orthorhombic Al6 Ni1 Ru3 in Amm2, no. 38, neutral ruthenium-site vacancy (V_Ru) (next to 9 Al, 4 Ni and 1 Ru), cell size N_atoms = 30; LDA; density of states within about 0.4 eV of the Fermi level 0.310 states/eV per atom
cubic Ca1 Cu6 O8 in Fm-3m, no. 225, nitrogen on the oxygen site (N_O), 1-in-32 replacement; PBEsol; density of states within about 0.4 eV of the Fermi level 0.482 states/eV per atom
monoclinic C10 N2 O3 Zr15 in Cm, no. 8, near pair; PBEsol; density of states within about 0.4 eV of the Fermi level 0.294 states/eV per atom
orthorhombic Au1 Ga2 Pd1 Sr1 in Cmme, no. 67, neutral palladium antisite on the gallium site (Pd_Ga) (4-fold site), cell size N_atoms = 30; r2SCAN; density of states within about 0.4 eV of the Fermi level 0.461 states/eV per atom
rhombohedral C1 Nb1 Ti1 in R3m, no. 160; vdW-DF-C09; density of states within about 0.4 eV of the Fermi level 0.736 states/eV per atom
orthorhombic Hf3 Ni1 Pd1 Si3 in Amm2, no. 38, neutral palladium antisite on the hafnium site (Pd_Hf) (next to 6 Hf, 4 Pd and 5 Si), cell size N_atoms = 48; HSE12; density of states within about 0.4 eV of the Fermi level 0.284 states/eV per atom
cubic La1 Po4 Y3 in Pm-3m, no. 221, antimony on the polonium site (Sb_Po) (next to 2 La and 4 Y), 1-in-16 replacement; r2SCAN; density of states within about 0.4 eV of the Fermi level 0.685 states/eV per atom
monoclinic Fe5 Mn1 Ni3 Pd3 in Cm, no. 8, neutral nickel-site vacancy (V_Ni) (site 3 of 3), cell size N_atoms = 36; PBEsol; density of states within about 0.4 eV of the Fermi level 0.852 states/eV per atom; spin polarisation near the Fermi level -33.79 %; net spin moment of the cell 60.3 μB; largest spin moment on one atom 3.531 μB